Calculated properties

1. (110)-oriented LuCu2O4 surface in #15, terminated by half a layer of Cu, with LuO beneath, from the bulk band edges: DFT-r2SCAN E_vac − E_CBM 5.30 eV
2. (20-1)-oriented ordered CuInSe1.5S0.5 surface in #5, Cu-terminated, with S beneath, from the bulk band edges: DFT-HSE06 E_vac − E_CBM 4.88 eV
3. orthorhombic Pd2Sn, neutral Sn vacancy, Sn-rich: DFT-r2SCAN ΔE_f without atomic relaxation 2.22 eV, change in net magnetisation 0.0 μB
4. Ca4As3 in #55, Se at the As position, site 8i at 0.16 0.18 0.23: r2SCAN+rVV10 with HSE06 band edges (remark: further charges may be stable) 0–0 transition energy for hole capture starting from charge state 0 0.84 eV, relaxation energy for hole capture in charge state 0 0.53 eV, mean phonon energy ħω for hole capture at q = 0 22 meV, HR factor S, lower limit (h⁺ capture, charge state 0) 24.0, ΔE_b (classical, nonradiative hole capture, q = 0) 0.04 eV